Crystal, Functional, Breaking C-O bond distance at the TS [Å], "Absolute value of the transition-state imaginary frequency, frozen slab [cm⁻¹]", net Bader charge of the adsorbate at the transition state [e], Zero-point energy correction to the forward activation energy [eV]
the reaction CCO* → C2* + O* on Ru(0001), rev-vdW-DF2, 1.78, 506, -1.38, -0.09